Simulation summary

| Compound | Case | Theory | Remark | Result |
|---|---|---|---|---|
| initially bare 4H-SiC(11-20), after adsorbing 29.8 O per nm² | reaction O(g) → O(surface), 1.07 nm² cell | rev-vdW-DF2//r²SCAN+rVV10 | r2SCAN+rVV10 missed its lab check on metals; a rebuilt layer, which a real surface needn't reach | average ΔE of reaction over the coverage range from zero to the present coverage -6.46 eV |
| a-InGaZnO (In:Ga:Zn = 2:3:1) | O atom (bonded to 1 Ga and 2 Zn; 3.53 Å from the defect) at an O vacancy (charge 0; the missing O was bonded to 1 In and 2 Ga; nearest metals In at 1.3 Å, Ga at 1.8 Å, Ga at 2.4 Å, In at 3.3 Å and Zn at 3.5 Å) | r2SCAN | such values missed their lab check; a learned potential made the glass | ¹⁷O quadrupole coupling constant (C_Q) 4.73 MHz; electric field gradient asymmetry parameter 0.64 |
| hydrogenated amorphous silicon, with 10% H (modelled as H12Si108) | reaction Si-Si + CH3OH → Si-OCH3 + H-Si of one molecule with one Si-Si bond, at one 2.36 Å bond picked as typical, with the attacked Si bonded to 4 Si, and the leaving Si to 4 Si at angles of 88°, 102° and 111° to the bond, before the molecule comes | r²SCAN+rVV10 | a learned potential made the glass | Bader effective charge of the Si being attacked 0.00 e; q_Bader(leaving Si) 0.04 e |
| extra Ti atom in organosilicate glass (SiCOH) with one methyl group to each Si | total charge +2, EF halfway between the band edges, sample mean over cells with the metal at each cell's lowest-energy site | r²SCAN+rVV10 on r²SCAN geometries | not checked against measurements; the glass is a bond-switching model | solution energy with respect to elemental bulk Ti 2.21 eV; E_sol (ref. free Ti atom) -2.66 eV |
| Si | substitutional tellurium next to substitutional bismuth, lowest-energy structure taken separately for each charge | r2SCAN | the pair may not be bound | lowest principal value of the force dipole tensor at defect charge q = +3, Fermi level at the top of the valence band (positive when it dilates the crystal) 16.7 eV; elastic dipole tensor, middle principal component, q = +3, EF at VBM, positive if the defect expands the lattice 18.8 eV; largest elastic dipole eigenvalue at charge +3, Fermi energy at the valence-band maximum (positive if the lattice expands) 18.8 eV |
| amorphous Ga-Zn oxide (Ga:Zn = 5:1) | O atom (bonded to 2 Ga and 1 Zn; 3.88 Å from the defect) at interstitial H (charge -1; as H on metal; nearest metals Ga at 1.7 Å, Ga at 1.8 Å, Ga at 2.8 Å, Ga at 3.0 Å and Ga at 3.6 Å) | r2SCAN | not checked against measurements; a learned potential made the glass; usually not the lowest form at this charge; includes a lasting rearrangement of the glass; without the cell's charged background, about 0.2 eV higher per unit of positive charge; with the core hole its sign may differ | initial-state ΔBE(O 1s) vs. the O mean in the defect-free film -0.35 eV; initial-state O 1s core-level binding energy shift relative to the same atom in the defect-free structure -0.19 eV |
| hydroxylated anatase TiO2(001), with 4.7 terminal OH per nm² | Ga atom (in C2H6Ga; bonded to 2 C, and to 2 O of the surface) of the adsorbed product of the step O-H* + GaMe3 → O-GaMe2* + CH4, coverage 0.78 per nm² | HSE06 ΔSCF on r²SCAN+rVV10 geometries | its lab check passed, but had no case like this; the real surface's full reconstruction is left out; its calibration, in a metal, may not carry over; the product may have lower forms | Ga 2p3/2 core ionization energy (relative to the vacuum level of the surface with no adsorbate, calibrated using one experimental peak) 1122.31 eV |
| (0001)-oriented beta-Si3N4 with surface concentrations of 6.0 NH2/nm2 and 6.0 NH/nm2 | reaction Al-N-H* + TaCl5 → Al-N-TaCl4* + HCl (next cycle's ligand exchange; following N-H* + AlMe3 → N-AlMe2* + CH4 and then N-AlMe2* + NH3 → N-AlMe(NH2)* + CH4 and then N-AlMe(NH2)* + NH3 → N-Al(NH2)2* + CH4; the grafted Al is bonded to one N and two NH2 of the surface), periodic cell with a 1.50 nm² cross section | r²SCAN+rVV10 | - | newly formed Ta–N bond distance in the final state 1.91 Å |
| the reaction NiCp(NO)* → Ni(NO)* + (Cp)* on Ni/Si-terminated NiSi(111) precovered with 2.6 H per nm² | 1.16 nm² cell | harmonic transition-state theory on rev-vdW-DF2 | this method missed its lab check on clean surfaces' barriers; DFT didn't follow the whole path; may be too fast, as any rise to the separated fragments isn't counted | base-10 logarithm of the forward reaction rate constant in s⁻¹ at 200 °C 2.8; base-10 logarithm of the forward reaction rate constant in s⁻¹ at 300 °C 4.6; base-10 logarithm of the forward reaction rate constant in s⁻¹ at 400 °C 5.8; decadic logarithm of the reactive sticking coefficient at 300 °C in the absence of blocking by the layer 0.0 |
| amorphous HfO2 on amorphous SiO2 | added O atom (bonded to 1 Si at 1.62 Å and 2 Hf at 2.04 to 2.29 Å; 1.1 Å into the amorphous HfO2 from the interface) at interstitial O (charge -2; 1.1 Å into the amorphous HfO2 from the interface) in a stack | PBEsol ΔSCF on HSE06 geometries | atoms' shifts narrowly missed their lab check; one small model of the interface | O 1s chemical shift from the average binding energy in the bulk-like region of the amorphous HfO2 in the absence of the defect -0.42 eV; O 1s initial-state shift with respect to the average binding energy in the interior of the amorphous HfO2 without the defect -1.08 eV; core-hole screening part of the oxygen 1s XPS peak shift from the mean position inside the defect-free amorphous HfO2 layer 0.66 eV |
| a-GaZnO (Ga:Zn = 1:2) | Zn atom (bonded to 4 O; 3.60 Å from the defect) at an O vacancy with one H 2.4 Å away (charge -1; as H on metal; the missing O was bonded to 1 Ga and 3 Zn; the metals nearest to the vacant site are Zn at 1.6 Å, Ga at 1.8 Å, Zn at 2.0 Å, Zn at 2.5 Å and Zn at 3.5 Å) | LAK on r²SCAN geometries | such values missed their lab check; a learned potential made the glass; metals trap two of the electrons, and in HSE06 such forms are almost never as stable as charge +1 | nuclear quadrupole coupling constant C_Q of ⁶⁷Zn 47.4 MHz |
| a-InGaZnO (In:Ga:Zn = 5:1:6) | O atom (bonded to 4 In; 2.80 Å from the defect) at interstitial H (charge -1; as H on metal; nearest metals In at 1.8 Å, In at 1.9 Å, In at 2.8 Å, Ga at 3.1 Å and In at 3.5 Å) | LAK on r²SCAN geometries | such values missed their lab check; a learned potential made the glass; usually not the lowest form at this charge; includes a lasting rearrangement of the glass | ¹⁷O quadrupole coupling constant (C_Q) 2.87 MHz |
| ferroelectric SrBi2Ta2O9 | chromium at an interstitial site | r²SCAN with HSE06 band edges | a lower state may be missing; a further charge may be stable | highest stable charge state 6 e; lowest value of q among the stable charge states 0.00 e |
| a-InGaZnO (In:Ga:Zn = 3:2:1) | In atom (bonded to 6 O at 2.11 to 2.39 Å), quenched, defect-free, sample ID 4 | HSE06 on r²SCAN geometries | such values missed their lab check, which had only other elements; a learned potential made the glass | indium-115 quadrupolar coupling C_Q 260 MHz |
| Sc-substituted polar orthorhombic HfO2 with Sc on 6.25% of cation sites and 1.56% of the O sites vacant to compensate it | in-plane cell vectors of the polar phase's (111) plane scaled by +1% biaxial strain, own orientation of lowest energy, one special quasi-random Hf30Sc2O63 cell | r²SCAN+rVV10 | not checked against measurements | pseudocubic short-axis length 5.035 Å; intermediate-length cell edge in the pseudocubic setting 5.079 Å; longest pseudocubic lattice constant 5.244 Å |
| second intermediate in the aqueous cleavage of the Si-As bond of SiH2(OH)-AsH2 (a cluster model of arsenic-doped silicon) by acid hydrolysis with H3O⁺ | 3 further explicit waters, etchant at 1 mol/L, associative path; at this point: adduct | ωB97M-V/SMD//B3LYP-D4 | - | Wiberg bond index of the Si–As bond to the leaving group 0.48; intrinsic atomic orbital (IAO) charge on the Si center 1.22 e; IAO atomic charge on the departing As atom 0.30 e |